First-principles data

Calculations on a Cl atom (in Cl5Mo; bonded to Mo; accepting an H bond from O; one of 5 alike) of reacted MoCl5 (turned into Cl5HMoO (with OH from the slab, with no bond to the surface)) on α-Al₂O₃ (0001) (hydroxylated, bridging OH: 15.3 nm⁻²) (coverage 0.73 per nm²) with r2SCAN ΔSCF on r2SCAN+rVV10 geometries (remark: its lab check passed, but had no case like this; other products may be lower) yield a Cl 2p3/2 binding energy (referenced to the vacuum level of the adsorbate-free surface, calibrated to one measured line) of 202.56 eV.
Calculations on a Cl atom (in AlCl2; bonded to Al, and to Al of the surface) of the adsorbed product of the step AlCl3 → AlCl2* + Cl* on adsorbate-free Al(111) (coverage 0.91 per nm²) with RPBE ΔSCF on r2SCAN+rVV10 geometries (remark: its lab check passed, but had no case like this; the product may have lower forms) yield a Cl 2p3/2 core-level binding energy (CLBE, Fermi-level reference, aligned to one measured peak) of 199.12 eV.